Computed values

DD-PBE0 + transition-state theory with r²SCAN prefactors run on V_O defect in amorphous InGaZnO₄ with a low density of 4.75 g/cm³, N = 168 atoms, sample 6 (remark: a learned potential made the glass; not checked against measurements) finished: log₁₀ D_eff (cm² s⁻¹) at 100 °C, accounting for trapping in charge state 0, with the Fermi level at the conduction-band minimum = -45.6, log₁₀ D_eff (cm² s⁻¹) at 200 °C, accounting for trapping in charge state 0, with the Fermi level at the conduction-band minimum = -36.1, log₁₀ D_eff (cm² s⁻¹) at 300 °C, accounting for trapping in charge state 0, with the Fermi level at the conduction-band minimum = -29.8, log₁₀ D_eff (cm² s⁻¹) at 400 °C, accounting for trapping in charge state 0, with the Fermi level at the conduction-band minimum = -25.4